First-principles data

- SrMgZn2Al2 (space group P-3m1): DFT-PBEsol lowest zone-center optical phonon frequency (negative if imaginary) 68.25 cm^-1, ab-plane electron-phonon resistivity at 300 K 17.84 micro-ohm cm, phonon-induced electrical resistivity in the c direction at 300 K 26.82 micro-ohm cm, e-ph coupling constant 0.454, electronic mean free path ℓ at 300 K 8.371 nm